Simulation summary

Calculations on ScTiB3 (space group Cmcm) with r2SCAN yield an abs(CQ) for Ti of 13.3 MHz and a highest-frequency Ti NQR line of 2.86 MHz. With r2SCAN+rVV10, we obtain for Rb2Cu2NpTe4 (space group C2/m) a ΔE_hull of 3 meV/atom, an atomisation energy per atom of 3.67 eV atom⁻¹, a volumetric mass density of 6.20 g cm⁻³ and a formation energy per atom including spin-orbit coupling of -0.900 eV atom⁻¹. With r2SCAN, we obtain for Pd6PtZn2 (space group P42/mnm) a Pd 4d electron count per atom (filled states) of 9.4, a normalized first moment of the occupied Pd 4d projected density of states about EF of -2.61 eV, a Pt 5d electron count per atom (filled states) of 9.2, a normalized first moment of the occupied Pt 5d projected density of states about EF of -2.88 eV, a Zn 3d electron count per atom (filled states) of 10 and a normalized first moment of the occupied Zn 3d projected density of states about EF of -6.96 eV. With r2SCAN+U, we obtain for Pb3CuGe5O14 (space group C2/c) a calculated E_gap of 2.38 eV.